DFT results

| formula | space group | case | method | remark | result |
|---|---|---|---|---|---|
| La2Au | R-3m | - | revTPSS | - | density of states within about 0.2 eV of the Fermi level 1.562 states/eV per atom; mean Fermi velocity 2.610 10⁵ m/s |
| Ba<sub>2</sub>InO<sub>4</sub> | I4/mmm | - | DFT-PBEsol | doubtful: two programs disagree under PBEsol | density of states within about 0.2 eV of the Fermi level 1.064 states/eV per atom |
| Sc3Pd2Au | P4/mmm | - | DFT (LDA) | - | density of states within about 0.2 eV of the Fermi level 0.743 states/eV per atom |
| AuZn<sub>5</sub> | P-62m | at 2.5 GPa | DFT (LDA) | - | density of states within about 0.2 eV of the Fermi level 0.161 states/eV per atom |
| ScIr<sub>2</sub>AuB<sub>2</sub> | Cmmm | - | optB86b-vdW | - | density of states within about 0.2 eV of the Fermi level 0.412 states/eV per atom |
| Al<sub>4</sub>NAs<sub>2</sub>Bi | I-4 | - | DFT-PBEsol | - | density of states within about 0.2 eV of the Fermi level 0.131 states/eV per atom; shear modulus (Hill average) 37.69 GPa; Young's modulus (Hill average) 97.67 GPa; elastic constant C11 116.7 GPa; elastic constant C12 61.15 GPa; elastic constant C13 63.94 GPa |
| Ti<sub>3</sub>MoN<sub>2</sub> | Imm2 | - | DFT (LDA) | doubtful: the average over energy may be far from the value at the Fermi level itself, and can even change the other way | density of states within about 0.2 eV of the Fermi level 0.720 states/eV per atom |
| MgCo<sub>2</sub>Al<sub>3</sub> | P4/mmm | - | SCAN | - | density of states within about 0.2 eV of the Fermi level 0.422 states/eV per atom |